DFT results

A sheet of W2MoS3Te3 was studied in HSE06 (remark: doubtful: it includes the strain energy of another functional's geometry), where its energy of mixing from MoSTe and WSTe as such sheets equals -3.105 meV/atom.